First-principles data

MgTe (P6422) / HSE06 / calculated band-gap energy 2.54 eV; vs lab value: MgTe (phase not stated): band gap = 3.5 eV (approximate)
CsAg2TaTe3Se (Ama2) / PBEsol / shear modulus 7 GPa / modulus of elasticity 17 GPa